Within DFT-PBEsol, Li3Au in Fm-3m (+1.5% uniaxial strain along [001]) is found to have a uniaxial stress (tension positive) of 0.095 GPa.